SrMgSi$_2$O$_6$ (C2/c, No. 15) was studied in r²SCAN shifted to the HSE06 gap, where its lowest photon energy with direct absorption coefficient α$_{dir}$ ≥ 1 μm⁻¹ equals 6.82 eV, its calculated E$_{onset}$ − E$_g$ equals 0.59 eV, its lowest photon energy with direct absorption coefficient α$_{dir}$ ≥ 10 μm⁻¹ equals 8.04 eV, its 589 nm absorption coefficient due to k-conserving transitions equals 0.00 per μm and its ideal PCE at 0.5 μm absorber thickness (direct transitions only) equals 0.0 %.